At the r2SCAN+rVV10 level, KScTe$_{2}$ (R$\bar{3}$m, No. 166) (gap: own, wavelength: 589, thickness: 500) shows a birefringence at 589 nm of 0.333. At the r²SCAN level, LuScSe$_{3}$ (R$\bar{3}$, No. 148) (gap: own, wavelength: 589, thickness: 500) shows a birefringence at 589 nm of 0.419. According to an independent-particle absorption spectrum (r2SCAN+rVV10, shifted to HSE06's gap), Mo3Se2S4 (Amm2) has a birefringence at 589 nm of 1.949, a refractive index at 589 nm of 4.29 and a calculated height of the onset of absorption above the band gap of 0.26 eV. According to an independent-particle absorption spectrum (r2SCAN+rVV10, shifted to HSE06's gap), Pd$_{3}$Rb$_{2}$S$_{4}$ (Fmmm, No. 69) has a birefringence at 589 nm of 0.275, a refractive index at 589 nm of 2.89 and a calculated height of the onset of absorption above the band gap of 0.15 eV. According to an independent-particle absorption spectrum (r2SCAN, shifted to HSE06's gap), AgF$_{7}$Sn (Cm, No. 8) has a birefringence at 589 nm of 0.326, a refractive index at 589 nm of 1.76 and a calculated height of the onset of absorption above the band gap of 0.35 eV. At the an independent-particle absorption spectrum (r2SCAN+rVV10, shifted to HSE06's gap) level, CaNaS$_{4}$Ta (Pnma, No. 62) shows a birefringence at 589 nm of 0.092, a refractive index at 589 nm of 2.28 and a calculated height of the onset of absorption above the band gap of 0.08 eV. At the an independent-particle absorption spectrum (r2SCAN+rVV10, shifted to HSE06's gap) level, wurtzite silicon carbide shows a birefringence at 589 nm of 0.065, a refractive index at 589 nm of 2.57 and a calculated height of the onset of absorption above the band gap of 2.56 eV. As measured, it has a refractive index of 2.6686 (2H, at 500 nm). As measured, SiC (phase not stated) has a size of the birefringence of 0.043 (visible). According to an independent-particle absorption spectrum (r2SCAN+rVV10, shifted to HSE06's gap), germanium disulfide (GeS$_{2}$) (Pmc2$_{1}$, No. 26) has a birefringence at 589 nm of 0.094, a refractive index at 589 nm of 2.50 and a calculated height of the onset of absorption above the band gap of 0.32 eV. Experimentally, GeS2 (amorphous) has a refractive index of 2.1635 (at 532 nm). According to an independent-particle absorption spectrum (r2SCAN, shifted to HSE06's gap), Na3InSiS4 (P21) has a birefringence at 589 nm of 0.092, a refractive index at 589 nm of 2.25 and a calculated height of the onset of absorption above the band gap of 0.08 eV. According to an independent-particle absorption spectrum (r2SCAN, shifted to HSE06's gap), F$_{9}$Hg$_{6}$PTe$_{4}$ (I4/m, No. 87) has a birefringence at 589 nm of 0.077, a refractive index at 589 nm of 2.43 and a calculated height of the onset of absorption above the band gap of 0.20 eV. At the an independent-particle absorption spectrum (r2SCAN, shifted to HSE06's gap) level, ZnTi3Nb2O12 (Cmmm) shows a birefringence at 589 nm of 0.253, a refractive index at 589 nm of 2.51 and a calculated height of the onset of absorption above the band gap of 0.50 eV. According to an independent-particle absorption spectrum (r2SCAN+rVV10, shifted to HSE06's gap), cadmium silicon phosphide chalcopyrite has a birefringence at 589 nm of 0.032, a refractive index at 589 nm of 3.36 and a calculated height of the onset of absorption above the band gap of 0.73 eV. In experiments on CdSiP2 (I-42d), the size of the birefringence is 0.051 (at 2066 nm, 300 K, negative birefringence (ne < no)) and the refractive index is 3.414 (at 632.8 nm, in the basal plane, 300 K). According to an independent-particle absorption spectrum (r2SCAN+rVV10, shifted to HSE06's gap), delafossite copper tantalum nitride (R$\bar{3}$m, No. 166) has a birefringence at 589 nm of 0.693, a refractive index at 589 nm of 4.21 and a calculated height of the onset of absorption above the band gap of 0.22 eV. At the an independent-particle absorption spectrum (r2SCAN, shifted to HSE06's gap) level, β-Al2TiO5 (Cmcm) shows a birefringence at 589 nm of 0.110, a refractive index at 589 nm of 1.95 and a calculated height of the onset of absorption above the band gap of 0.35 eV. Experiment gives it a refractive index of 2.04 (orthorhombic, at 589 nm, greatest principal value). At the an independent-particle absorption spectrum (r2SCAN, shifted to HSE06's gap) level, Cs2CdTiSe4 (Fddd) shows a birefringence at 589 nm of 0.129, a refractive index at 589 nm of 2.22 and a calculated height of the onset of absorption above the band gap of 0.21 eV. At the an independent-particle absorption spectrum (r2SCAN+rVV10, shifted to HSE06's gap) level, CsNbS$_{2}$ (P6$_{3}$/mmc, No. 194) shows a birefringence at 589 nm of 0.909, a refractive index at 589 nm of 3.62 and a calculated height of the onset of absorption above the band gap of 0.71 eV. At the an independent-particle absorption spectrum (r2SCAN+rVV10, shifted to HSE06's gap) level, NaCuSe (P63/mmc) shows a birefringence at 589 nm of 0.608, a refractive index at 589 nm of 2.72 and a calculated height of the onset of absorption above the band gap of 0.00 eV. According to an independent-particle absorption spectrum (r2SCAN, shifted to HSE06's gap), lithium orthothiosilicate (Li$_{4}$SiS$_{4}$) (Pnma, No. 62) has a birefringence at 589 nm of 0.043, a refractive index at 589 nm of 2.06 and a calculated height of the onset of absorption above the band gap of 0.53 eV. At the an independent-particle absorption spectrum (r2SCAN+rVV10, shifted to HSE06's gap) level, Cs2Ag3I7 (Pm) shows a birefringence at 589 nm of 1.537, a refractive index at 589 nm of 2.67 and a calculated height of the onset of absorption above the band gap of 0.41 eV. According to an independent-particle absorption spectrum (r2SCAN, shifted to HSE06's gap), LiMg$_{2}$N$_{4}$Tc (Pna2$_{1}$, No. 33) has a birefringence at 589 nm of 0.041, a refractive index at 589 nm of 2.57 and a calculated height of the onset of absorption above the band gap of 0.09 eV. At the an independent-particle absorption spectrum (r2SCAN+rVV10, shifted to HSE06's gap) level, InLiP$_{2}$Se$_{6}$ (P$\bar{3}$1c, No. 163) shows a birefringence at 589 nm of 0.455, a refractive index at 589 nm of 2.96 and a calculated height of the onset of absorption above the band gap of 0.66 eV. According to an independent-particle absorption spectrum (r2SCAN+rVV10, shifted to HSE06's gap), Ba$_{2}$HfS$_{4}$ (I4/mmm, No. 139) has a birefringence at 589 nm of 0.038, a refractive index at 589 nm of 2.68 and a calculated height of the onset of absorption above the band gap of 0.28 eV. At the an independent-particle absorption spectrum (r2SCAN+rVV10, shifted to HSE06's gap) level, indium(I) iodide (InI) (Cmcm, No. 63) shows a birefringence at 589 nm of 0.791, a refractive index at 589 nm of 3.76 and a calculated height of the onset of absorption above the band gap of 0.25 eV. According to an independent-particle absorption spectrum (r2SCAN+rVV10, shifted to HSE06's gap), BaGe$_{2}$S$_{5}$ (Fd$\bar{3}$m, No. 227) has a birefringence at 589 nm of 0.000. According to an independent-particle absorption spectrum (r2SCAN+rVV10, shifted to HSE06's gap), NbOCl2 (C2) has a birefringence at 589 nm of 0.728, a refractive index at 589 nm of 2.46 and a calculated height of the onset of absorption above the band gap of 0.20 eV. According to an independent-particle absorption spectrum (r2SCAN, shifted to HSE06's gap), O$_{5}$Sn$_{2}$W (C2/m, No. 12) has a birefringence at 589 nm of 0.156, a refractive index at 589 nm of 2.26 and a calculated height of the onset of absorption above the band gap of 0.64 eV. At the an independent-particle absorption spectrum (r2SCAN+rVV10, shifted to HSE06's gap) level, MoP$_{4}$Si$_{2}$ (P6$_{3}$/mmc, No. 194) shows a birefringence at 589 nm of 0.040, a refractive index at 589 nm of 3.72 and a calculated height of the onset of absorption above the band gap of 0.05 eV. At the an independent-particle absorption spectrum (r2SCAN, shifted to HSE06's gap) level, AgS$_{2}$Y (I4$_{1}$md, No. 109) shows a birefringence at 589 nm of 0.119, a refractive index at 589 nm of 2.72 and a calculated height of the onset of absorption above the band gap of 1.35 eV. At the an independent-particle absorption spectrum (r2SCAN+rVV10, shifted to HSE06's gap) level, CuI$_{6}$RbZn (P2, No. 3) shows a birefringence at 589 nm of 0.479 and a calculated height of the onset of absorption above the band gap of 0.09 eV. At the an independent-particle absorption spectrum (r2SCAN+rVV10, shifted to HSE06's gap) level, Mg2ZnBN3 (R3m) shows a birefringence at 589 nm of 0.155, a refractive index at 589 nm of 2.24 and a calculated height of the onset of absorption above the band gap of 0.02 eV. At the an independent-particle absorption spectrum (r2SCAN+rVV10, shifted to HSE06's gap) level, diindium pentatelluride(I) shows a birefringence at 589 nm of 2.006, a refractive index at 589 nm of 4.95 and a calculated height of the onset of absorption above the band gap of 0.36 eV. At the an independent-particle absorption spectrum (r2SCAN+rVV10, shifted to HSE06's gap) level, O$_{2}$Sb$_{2}$Se$_{3}$Sr$_{2}$ (C2/m, No. 12) shows a birefringence at 589 nm of 3.225, a refractive index at 589 nm of 4.55 and a calculated height of the onset of absorption above the band gap of 0.14 eV.